VASP (rev-vdW-DF2) run on ATO-framework SiO₂ at T = 355 K and P = 1.6 bar, 20% Xe, balance Kr, regeneration at 0.02 bar finished: working capacity ΔN = 0.615 mmol/g